| compound | symmetry | theory | result |
|---|---|---|---|
| monoclinic K3InNp2S6 | C2/m, no. 12 | r²SCAN+rVV10 | average net Bader charge per K atom 0.80 e; average net Bader charge per In atom 1.41 e; average net Bader charge per Np atom 1.89 e; average net Bader charge per S atom -1.27 e |
| monoclinic CsRb2As2 | C2/m, no. 12 | hybrid DFT (HSE06) | theoretical E_gap 0.12 eV |
| monoclinic BiCuGe2O6 | C2/c, no. 15 | DFT (r2SCAN) | Ge–O nearest-neighbor distance 1.74 angstrom; Cu–O nearest-neighbor distance 1.87 angstrom; Bi–O nearest-neighbor distance 2.35 angstrom |
| monoclinic Pu3Au4Zn2 | C2/m, no. 12 | DFT (r2SCAN) | atomic volume 21.5 Å^3/atom |
| orthorhombic BaAu2AlSe4 | I222, no. 23 | r²SCAN+rVV10 | Re(ε) at 633 nm 5.7; imaginary permittivity ε″ at 633 nm 2.1 |
| monoclinic Ir3Bi2S2 | C2/m, no. 12 | DFT (r2SCAN) | S 3p electron count per atom (filled states) 4.4; band center ε_3p − E_F of occupied S states -5.18 eV |
| tetragonal Y2TiZnAs2O2 | P-4m2, no. 115 | DFT (r2SCAN) | elastic constant C11 181 GPa; elastic constant C12 58.2 GPa; elastic constant C13 50.6 GPa; elastic constant C33 118 GPa; elastic constant C44 32.4 GPa; elastic constant C66 72.9 GPa |
| ZrNbSi | I4/mmm | DFT (r2SCAN) | CIE 1976 lightness 79; CIE 1976 a* coordinate 0.00; b* value 5; chroma (C*_ab) 5 |
| inverse weberite ZnFeF5·2H2O | - | r²SCAN+U | V_zz at the O nucleus -16.6 ×10²¹ V/m²; oxygen electric field gradient (EFG) asymmetry parameter 0.53; unsigned quadrupole coupling constant (QCC) of O 10.3 MHz; highest NQR transition frequency for O 2.94 MHz; V_zz at the H nucleus 3.75 ×10²¹ V/m²; hydrogen electric field gradient (EFG) asymmetry parameter 0.15 |
| rhombohedral Pd4In3Al | R3, no. 146 | DFT (r2SCAN) | Pd–Al nearest-neighbor distance 2.54 angstrom; Pd–In nearest-neighbor distance 2.71 angstrom |
| orthorhombic KCuZrSe3 | Cmcm, no. 63 | r²SCAN shifted to the HSE06 gap | index of refraction for a-polarized light (589 nm) 3.86; refractive index along the b axis at 589 nm 2.70; c-axis refractive index at 589 nm 3.77 |
| monoclinic BiNb2O6 | C2/m, no. 12 | hybrid DFT (HSE06) | theoretical E_gap 0.00 eV |